First-principles data

According to r²SCAN, LiScP2O7 (P2_1) has a single-axis rms displacement u_rms (Li, 0 K) of 0.089 angstrom, a single-axis rms displacement u_rms (Sc, 0 K) of 0.042 angstrom, a single-axis rms displacement u_rms (P, 0 K) of 0.041 angstrom and a single-axis rms displacement u_rms (O, 0 K) of 0.059 angstrom. At the r2SCAN+U level, Cu2FeAlO4 (P-3m1) shows a single-axis rms displacement u_rms (Cu, 0 K) of 0.047 angstrom, a single-axis rms displacement u_rms (Fe, 0 K) of 0.039 angstrom, a single-axis rms displacement u_rms (Al, 0 K) of 0.043 angstrom and a single-axis rms displacement u_rms (O, 0 K) of 0.050 angstrom.